crystal	space group	method	valence-band hole effective mass at an angle of 3° to c [m0]	effective mass of holes at an angle of 15° to [110] [m0]	effective mass of holes at an angle of 8° to [1−10] [m0]
CdCoP2O7	P1	r²SCAN+U	5.4	17	49